| compound | case | method | remark | result |
|---|---|---|---|---|
| reaction Rh(CH2CHCHCH2)(Cp)* + O* → Rh(Cp)* + CH2CHCHCH2O* on Rh(111) | - | harmonic transition-state theory on rev-vdW-DF2 | this method missed its lab check on barriers; DFT didn't follow the whole path | log10 of the forward rate constant in s⁻¹ (200 °C, per site at unit coverages) -9.6; log10 of the forward rate constant in s⁻¹ (300 °C, per site at unit coverages) -5.8; log10 of the forward rate constant in s⁻¹ (400 °C, per site at unit coverages) -3.1; log10 of the backward rate constant in s⁻¹ (300 °C, per site at unit coverages) -4.9 |
| 4H-SiC | C-Al pair (C_{i}–Al_{Si}), 4H polytype, charge -1, Cs symmetry, local vibrational mode: the 2nd highest of 2, in a phonon gap | PBEsol at r2SCAN's lattice | its lab check passed, but had no case like this | harmonic wavenumber 646 cm-1 |
| gaseous BOCl | name: chlorooxoboron | ωB97X-D3(BJ) | - | Hirshfeld charge on the B atom 0.32 e; Hirshfeld charge on the O atom -0.36 e; Hirshfeld charge on the Cl atom 0.04 e |
| clean Mo(110) | tricarbonyl(trimethylenemethane)ruthenium adsorbed on a full inhibitor layer of acetylacetone (enol) (bound by Hacac → C5H7O2* + ½ H2; 3.3 per nm²), 1.54 nm² periodic slab model | optB88-vdW//r2SCAN+rVV10 | not checked against measurements | molecular adsorption energy (negative if bound) -0.66 eV |
| In-Ga-Zn oxide (amorphous, 5:1:6 metal atomic ratio) | In atom (neighbours O at 2.11, 2.13, 2.15 and 2.25 Å; H at 1.85 Å; nearest metal Ga at 3.20 Å; 1.65 Å from the defect) at an O vacancy holding one H (charge -1; as H on metal; the missing O was bonded to 4 In; nearest metals In at 1.7 Å, In at 2.2 Å, In at 2.3 Å, In at 2.6 Å and In at 3.7 Å) | r2SCAN ΔSCF | not checked against measurements; a learned potential made the glass; it may ionize in a larger cell; metals trap two of the electrons, and in HSE06 such forms are almost never as stable as charge +1; without the cell's charged background, about 0.2 eV higher per unit of positive charge | core-level In 3d binding-energy shift (relative to its element's mean in the defect-free film) 0.10 eV |
| Si-terminated TaSi2(10-12) slab with Ti substituted at one Si site 0.4 Å below the surface | - | RPBE on rescaled rev-vdW-DF2 geometries | the same calculation in rev-vdW-DF2 missed its lab check on pure metals | substitution energy (Ti taken from solid Ti, Si returned to solid Si) 0.88 eV; segregation energy (from the like site 4.2 Å deep, negative if this site is favored) -0.07 eV |
| Sr_Hf at the 180° domain wall on (010) in polar orthorhombic HfO2 (space group Pca2_1) | no sign change of the tetragonal X2⁻ mode, polar layers in register, net charge -2, defect at fractional position (0, 0, 0) of the nonpolar parent, wall area 53 Å² per defect, wall migration by the shift-inside path (O stays in its cation tetrahedron) | HSE06 on r2SCAN+rVV10 geometries | not checked against measurements | barrier for the same area of wall without the defect 0.254 eV |
| monoclinic HfO2(001) on amorphous SiO2 | Hf atom (bonded to 6 O at 1.92 to 2.20 Å; 5.3 Å from the defect's centre; 1.2 Å into the monoclinic HfO2 from the interface) at interstitial H (charge +1; 1.5 Å into the amorphous SiO2 from the interface) in a stack | DFT-HSE06 | one small model of the interface | intrinsic-atomic-orbital (IAO) charge of Hf (ground state) 1.56 e |
| gas-phase dissociation Sc(SiMe3)Cl2 → Sc(SiMe3)Cl + Cl | - | ωB97M-V//ωB97X-D3(BJ) | not checked against measurements | bond dissociation energy at 0 K 5.18 eV |
| gaseous Ru(acac)2(cod) | acac: acetylacetonato, cod: 1,5-cyclooctadiene | PBE0-D3(BJ) | - | dipole moment 0.87 D; HOMO energy -5.57 eV; calculated HOMO-LUMO gap 4.71 eV; zero-point energy 1081.6 kJ/mol; standard entropy at 298 K 667 J/(mol K); harmonic wavenumber of the strongest infrared band 1651 cm-1 |
| amorphous Al2O3 network | reaction Al-O + CH3OH → Al-OCH3 + H-O of one molecule with one Al-O bond, for one 1.73 Å Al–O bond chosen for its low-energy transition state, attacked Al coordinated by 4 O, leaving O by 3 Al, Al–O–Al angles 127° and 134° to that bond | r2SCAN on r2SCAN+rVV10 geometries | barely checked against measurements; a learned potential made the glass; other bonds change too; probably about 0.2 eV too low, to judge by coupled cluster on molecules; the search is unsure in glasses with a metal; includes the molecule's move from another atom, where it may react more easily; the attacked bond doesn't fully break | activation barrier (from the molecule's lowest state beside the bond) 0.32 eV |
| surface reaction IrO(CH2CHCHCH2)_ads → IrO_ads + CH2CHCHCH2_ads over Ir(111) | - | harmonic transition-state theory on r2SCAN+rVV10//rev-vdW-DF2 | the same calculation in rev-vdW-DF2 missed its lab check on barriers | log10 of the forward rate constant in s⁻¹ (200 °C) 7.7; log10 of the forward rate constant in s⁻¹ (300 °C) 8.6; log10 of the forward rate constant in s⁻¹ (400 °C) 9.2; log10 of the backward rate constant in s⁻¹ (300 °C, per site at unit coverages) 3.9 |
| clean TiN(100) | reaction [C5H7O2]* + MoOF4 → F* + [C5H7O2]MoOF3* at a full inhibitor layer of acetylacetone (enol) (bound by Hacac → C5H7O2* + ½ H2; 3.4 per nm²), 1.78 nm² periodic slab model | rev-vdW-DF2//r2SCAN+rVV10 | not checked against measurements; its electronic state is in doubt; the adsorbed precursor is ionized, so this holds only at about one per cell | activation barrier (from the adsorbed state) 1.72 eV |
| amorphous InGaZnO4 | O atom (neighbours In at 2.04 Å (which has 4 O), Zn at 2.08 Å (5 O), In at 2.10 Å (6 O)), defect-free, quenched sample 5, 1 eV broadening, energy scale calibrated to ZnO's measured peak | r2SCAN with a full core hole | not checked against measurements; a learned potential made the glass | peak cross-section of the O K-edge absorption (1st of 4 peaks) 0.91 Mb; peak cross-section of the O K-edge absorption (2nd of 4 peaks) 0.76 Mb; peak cross-section of the O K-edge absorption (3rd of 4 peaks) 0.57 Mb; peak cross-section of the O K-edge absorption (4th of 4 peaks) 0.37 Mb |
| otherwise H-covered Si(001)-2×1 | reaction PH2* + H* → PH* + H2(g) (elimination from an adsorbed fragment; the group's H leaves with the other site's H) at the two atoms of one dimer (Ge-PH2 and Ge-H), 2.36 nm² cell | HSE06-D3(BJ)//r2SCAN+rVV10 | not checked against measurements; a spin crossing wasn't calculated | activation barrier 2.19 eV; overall barrier (largest rise from any state to a later one, desorption included) 2.19 eV |
| gadolinium-doped Hf0.5Zr0.5O2, monoclinic P21/c polymorph, 6.25% cation-site substitution, 1.56% of O sites vacant as compensation | epitaxially strained to the (001) plane of the polar phase at -2% biaxial strain, in its own lowest-energy orientation, single Hf15Zr15Gd2O63 SQS | DFT-PBEsol | not checked against measurements | energy relative to the polar Pca21 film -25.5 meV per formula unit |